DFT results

Formula, Space group, Case, Method, Remark, Surface energy per unit area [J/m^2]
caesium lead bromide(100) slab, I4/mcm, 12.2 Å film, PBE+D3, doubtful: it includes the strain energy of another functional's geometry, 0.25
PtAu(11-20) slab, P-6m2, 9.7 Å film, GGA-PBE, doubtful: it includes the strain energy of another functional's geometry, 1.27